DFT (r2SCAN) run on melt-quenched amorphous InGaZnO4 (quench rate 3 K/ps), 12 non-hydroxyl O atoms (those within 4 Å of the defect) at interstitial H (charge -1; as a hydroxyl; nearest metals Ga at 2.4 Å, Zn at 2.5 Å, Zn at 2.9 Å, Zn at 2.9 Å and Ga at 3.1 Å) (remark: not checked against measurements; a learned potential made the glass; metals trap two of the electrons, and in HSE06 such forms are almost never as stable as charge +1; without the cell's charged background, about 0.2 eV higher per unit of positive charge) finished: site-averaged initial-state O 1s CLBE shift relative to the same sites without the defect = -0.01 eV